tetragonal In2GaAlAs4(001) [I-4, No. 82]
functional: r2SCAN
surface energy: 0.84 J/m²

triclinic FeGe16Si6O44(PO4) [P1, No. 1]
functional: r2SCAN
remark: the magnetic order is undecided
net moment: 0.07 μB per atom

hexagonal Nb4W9Se26 [P-62c, No. 190]
functional: r2SCAN+rVV10
density: 7.99 g/cm³
energy above competing phases: 22 meV/atom
cohesive energy: 5.15 eV/atom
states at Fermi level: 0.27 per eV per atom

tetragonal MgIn30MoO32 [P4mm, No. 99]
functional: r2SCAN
density: 5.82 g/cm³
cohesive energy: 4.20 eV/atom
states at Fermi level: 0.018 per eV per atom

cubic Ac4FeAl3O12 [Im-3m, No. 229]
functional: r2SCAN+U
volume: 11.8 Å³ per atom

HfGe4O10 [C2/m]
functional: HSE06
calculated least direct gap: 5.73 eV

cubic CoRhGa2 [Fm-3m, No. 225]
functional: r2SCAN
largest atomic moment: 1.20 μB
magnetisation: 0.00 T
size of the spin polarisation at Fermi level: 0.00 %
lead of parallel spins over the best other order: -104 meV per magnetic atom

orthorhombic Y2C2Te [Cmcm, No. 63]
functional: r2SCAN+rVV10
energy of formation: -0.97 eV per atom

monoclinic CuZn3B6O13 [Cm, No. 8]
functional: r2SCAN+U
energy of formation: -2.28 eV per atom

orthorhombic CuGeO3(001)
functional: r2SCAN+U+rVV10
surface energy: 0.41 J/m²

TlY7N7 [P4/mmm]
functional: r2SCAN
shear modulus: 64 GPa
Young's modulus: 160 GPa

Hf2TeO6 [P21]
functional: r2SCAN
shear modulus: 52 GPa
Young's modulus: 126 GPa

orthorhombic Hf3Ni2Si3(131) [Cmcm, No. 63], without spin polarization
functional: r2SCAN
surface energy: 2.12 J/m²

orthorhombic Ni2TiIn [Pmma, No. 51]
functional: r2SCAN
density: 8.13 g/cm³
energy above competing phases: 115 meV/atom
cohesive energy: 4.37 eV/atom
states at Fermi level: 0.76 per eV per atom

monoclinic Li8Hf7N12 [C2/m, No. 12]
functional: HSE06
calculated least direct gap: 2.67 eV
calculated band gap with spin-orbit coupling: 2.14 eV

orthorhombic Ca8Au3Si12 [Amm2, No. 38]
functional: r2SCAN
volume: 21.8 Å³ per atom